Task: estimate the DFT (r2SCAN) result for Cs2TeO2F4 [I4/mmm, #139] (1 GPa) (remark: doubtful: two programs disagree under PBEsol).
Answer: volume 20.5 Å^3/atom

Q: What does SevenNet-0 (machine-learned potential) give for AuPd2V [R-3m, #166]?
A: The θ_D^el is 226.1 K.

Task: estimate the DFT (r2SCAN) result for BiInSi2O7 [C2, #5].
Answer: threshold energy for strong absorption (10 per micrometer) 4.693 eV, spectral reflectance at 589 nm 10.39 %, real part of the complex refractive index at 589 nm 1.952, imaginary part of the refractive index at 589 nm 0.000, real part of the complex refractive index at 193 nm 2.146 and imaginary part of the refractive index at 193 nm 0.821

Task: estimate the TPSS result for L12 Cu3Pd.
Answer: DOS within ~0.2 eV of E_F 0.383 states/eV per atom and ⟨v_F⟩ 6.910 10⁵ m/s